Calculated properties

GGA-PBEsol gives T′-La2CuO4 (space group I4/mmm) (+0.5% uniaxial strain along [100]) a unit-cell edge length c of 12.48 Å, a mass density of 6.857 g/cc, a mean nearest-neighbour distance of 2.193 Å, a minimum first-shell distance around Cu of 1.976 Å, a first-shell Cu bond distance (max.) of 1.991 Å and an average transverse strain of -0.172 %. Measurements on unstrained La2CuO4 (Cmce) find a density of 7.03 g/cm³ (single crystal, annealed in N2). Measurements on unstrained La2CuO4 (tetragonal, I4/mmm) find a = 3.81, c = 13.18 Å.
GGA-PBEsol gives ScVAlC (space group P6̄m2) (ε_[112̄0] = -1%, uniaxial) a unit-cell edge length c of 13.98 Å, a mass density of 4.051 g/cc, a mean nearest-neighbour distance of 2.279 Å, a minimum first-shell distance around V of 2.018 Å, a first-shell V bond distance (max.) of 2.031 Å and an average transverse strain of 0.225 %.
GGA-PBE gives PbCdSeTe (space group R3m) (under biaxial strain of -2.4% in the (101̄0) plane) a unit-cell edge length c of 20.77 Å, a mass density of 7.610 g/cc, a mean nearest-neighbour distance of 2.947 Å, a minimum first-shell distance around Te of 2.998 Å, a first-shell Te bond distance (max.) of 3.284 Å and a relative change in the (101̄0) interplanar spacing of 2.979 %.
GGA-PBE gives MoP (space group P6̄m2) (ε_[112̄0] = +1.2%, uniaxial) a unit-cell edge length c of 3.186 Å, a mass density of 7.207 g/cc, a mean nearest-neighbour distance of 2.459 Å, a minimum first-shell distance around P of 2.459 Å, a first-shell P bond distance (max.) of 2.466 Å and an average transverse strain of -0.290 %. In the lab, unstrained MoP (P-6m2) shows a density of 7.271 g/cm³ (X-ray). In the lab, unstrained MoP (WC type, P-6m2) shows a = 3.23, c = 3.2 Å.
GGA-PBE predicts that MoN (space group P6₃/mmc) (under biaxial strain of -1.6% in the (101̄0) plane) has a unit-cell edge length c of 11.22 Å, a mass density of 9.241 g/cc, a mean nearest-neighbour distance of 2.144 Å, a minimum first-shell distance around Mo of 2.129 Å, a first-shell Mo bond distance (max.) of 2.197 Å and a relative change in the (101̄0) interplanar spacing of 1.133 %. Experimentally, unstrained MoN (hexagonal) has a density of 9.2 g/cm³ (298 K).
r²SCAN gives CdInGaSe₄ (space group I4̄) (under biaxial strain of -1.5% in the (110) plane) a unit-cell edge length c of 11.24 Å, a mass density of 5.410 g/cc, a mean nearest-neighbour distance of 2.476 Å, a minimum first-shell distance around Se of 2.412 Å, a first-shell Se bond distance (max.) of 2.665 Å and a relative change in the (110) interplanar spacing of 0.911 %.
GGA-PBEsol gives ordered Cs₀.₅K₀.₅Cl (space group R3̄m) (under 6 GPa) (remark: doubtful) a unit-cell edge length c of 22.51 Å.
GGA-PBEsol gives Ti₂CoCu (space group P4/mmm) (ε_[100] = -1%, uniaxial) a unit-cell edge length c of 2.966 Å, a mass density of 6.841 g/cc, a mean nearest-neighbour distance of 2.574 Å, a minimum first-shell distance around Ti of 2.574 Å, a first-shell Ti bond distance (max.) of 2.589 Å and an average transverse strain of 0.387 %.
GGA-PBEsol predicts that ZrSiC₂ (space group P3m1) (remark: doubtful) has a unit-cell edge length c of 22.13 Å.
GGA-PBEsol predicts that Mg3Sb2 (space group P-3m1) (-1% biaxial strain in the (10-10) plane) has a unit-cell edge length c of 7.113 Å, a mass density of 4.116 g/cc, a mean nearest-neighbour distance of 2.865 Å, a minimum first-shell distance around Sb of 2.819 Å, a first-shell Sb bond distance (max.) of 3.107 Å and a relative change in the (101̄0) interplanar spacing of 0.879 %. As measured, unstrained Mg3Sb2 (D5_2, P-3m1) has a = 4.573, c = 7.229 Å. As measured, unstrained Mg3Sb2 (P-3m1) has a density of 4.088 g/cm³ (298 K).
LDA predicts that CrTiCN (space group P4/mmm) (ε_[100] = -1%, uniaxial) (remark: not the ground state) has a unit-cell edge length c of 4.058 Å, a mass density of 5.984 g/cc, a mean nearest-neighbour distance of 2.029 Å, a minimum first-shell distance around C of 2.029 Å, a first-shell C bond distance (max.) of 2.075 Å and an average transverse strain of 0.250 %.
GGA-PBEsol predicts that PtCuOSe (space group R3m) (-1% biaxial strain in the (10-10) plane) has a unit-cell edge length c of 20.71 Å, a mass density of 10.50 g/cc, a mean nearest-neighbour distance of 2.068 Å, a minimum first-shell distance around Cu of 1.986 Å, a first-shell Cu bond distance (max.) of 1.986 Å and a relative change in the (101̄0) interplanar spacing of 2.009 %.
GGA-PBEsol gives ordered Si₀.₅Ge₀.₅ (space group R3̄m) (ε_[112̄0] = +3%, uniaxial) a unit-cell edge length c of 19.17 Å, a mass density of 3.833 g/cc, a mean nearest-neighbour distance of 2.398 Å, a minimum first-shell distance around Ge of 2.409 Å, a first-shell Ge bond distance (max.) of 2.451 Å and an average transverse strain of -0.641 %.
GGA-PBEsol predicts that ordered Cs₀.₅K₀.₅Br₀.₅I₀.₅ (space group P4mm) (under biaxial strain of +1% in the (100) plane) has a unit-cell edge length c of 7.543 Å, a mass density of 3.333 g/cc, a mean nearest-neighbour distance of 3.409 Å, a minimum first-shell distance around Cs of 3.547 Å, a first-shell Cs bond distance (max.) of 3.786 Å and a relative change in the (100) interplanar spacing of -0.855 %.
PBE+D3(BJ) predicts that NbPF (space group P6̄m2) (remark: doubtful) has a unit-cell edge length c of 12.75 Å.
r²SCAN predicts that HfTi2Nb2N5 (space group R3m) (-2% uniaxial strain along [11-20]) has a unit-cell edge length c of 38.33 Å, a mass density of 8.517 g/cc, a mean nearest-neighbour distance of 2.161 Å, a minimum first-shell distance around N of 2.112 Å, a first-shell N bond distance (max.) of 2.231 Å and an average transverse strain of 0.567 %.